Simulation summary

Task: estimate the DFT (LDA) result for niobium gallium carbide MAX phase ((0001) in-plane biaxial strain of -1.5%).
Answer: DOS near EF (about ±0.2 eV) 0.424 states/eV per atom

Q: What does MS-PBEl give for ScPdGe (P-62m) (constrained to the TiPdGe lattice)?
A: The DOS near EF (about ±0.2 eV) is 0.536 states/eV per atom.

Task: estimate the DFT (LDA) result for RhNi2Al3 (P-3m1).
Answer: DOS near EF (about ±0.2 eV) 0.532 states/eV per atom

Task: estimate the N12 result for strontium triarsenide (C2/m) (constrained to the SrP3 lattice).
Answer: DOS near EF (about ±0.2 eV) 0.066 states/eV per atom

Task: estimate the TASK result for Fr2WOCl5 (I4mm) (under 2 GPa pressure).
Answer: DOS near EF (about ±0.2 eV) 0.480 states/eV per atom

Task: estimate the LDA (VWN) result for PtTe (R-3m) (+1.6% biaxial strain in (0001), no Poisson relaxation).
Answer: DOS near EF (about ±0.2 eV) 0.475 states/eV per atom and mean magnitude of the group velocity on the Fermi surface 7.691 10⁵ m/s

Q: What does DFT (r2SCAN) give for ScZrCoZn (P4mm) (+3% shear strain between [001] and [100])?
A: The DOS near EF (about ±0.2 eV) is 0.620 states/eV per atom, the mean magnitude of the group velocity on the Fermi surface is 3.042 10⁵ m/s, the spin polarisation of the electronic states near the Fermi level is 1.07 %, the highest spin magnetic moment among all atomic sites is 1.478 μB, the energy difference ΔE with respect to the unstrained lattice is 3.312 meV atom⁻¹ and the σ_shear is 2.048 GPa.

Q: What does DFT (LDA) give for LiNi2P2 (I4/mmm)?
A: The DOS near EF (about ±0.2 eV) is 0.478 states/eV per atom.

Q: What does OFR2 give for nickel monophosphide (Cmcm) (constrained to the MoP lattice)?
A: The DOS near EF (about ±0.2 eV) is 0.542 states/eV per atom and the mean magnitude of the group velocity on the Fermi surface is 4.804 10⁵ m/s.

Task: estimate the AM05 result for In2GaAs2Bi (Cm).
Answer: DOS near EF (about ±0.2 eV) 0.049 states/eV per atom

Task: estimate the PBEsol+SOC result for Fe2Co (I4/mmm).
Answer: DOS near EF (about ±0.2 eV) 0.564 states/eV per atom, highest spin magnetic moment among all atomic sites 2.619 μB and magnitude of the largest atomic orbital magnetic moment 0.070 μB

Task: estimate the revTPSS result for dizirconium carbide (P-3m1).
Answer: DOS near EF (about ±0.2 eV) 0.688 states/eV per atom and mean magnitude of the group velocity on the Fermi surface 2.875 10⁵ m/s

Q: What does DFT-PBEsol give for Mg3La (Fm-3m)?
A: The DOS near EF (about ±0.2 eV) is 0.521 states/eV per atom, the mean magnitude of the group velocity on the Fermi surface is 5.364 10⁵ m/s, the free-carrier plasma energy averaged over all directions is 4.068 eV and the direction-averaged ρλ is 16.51 10⁻¹⁶ Ω m².

Q: What does DFT (LDA) give for 4H-elemental silver (P6_3/mmc) (uniaxial [11-20] strain of +2.4%, laterally clamped)?
A: The DOS near EF (about ±0.2 eV) is 0.270 states/eV per atom, the mean magnitude of the group velocity on the Fermi surface is 13.55 10⁵ m/s, the energy difference ΔE with respect to the unstrained lattice is 5.059 meV atom⁻¹ and the uniaxial normal stress (compression negative) is 4.148 GPa.

Task: estimate the DFT (LDA) result for SnSbAs2 (Cm).
Answer: DOS near EF (about ±0.2 eV) 0.460 states/eV per atom, mean magnitude of the group velocity on the Fermi surface 9.179 10⁵ m/s, free-carrier plasma energy averaged over all directions 7.761 eV and direction-averaged ρλ 10.48 10⁻¹⁶ Ω m²

Task: estimate the DFT (LDA) result for Zn2AgGa (P4/mmm).
Answer: DOS near EF (about ±0.2 eV) 0.309 states/eV per atom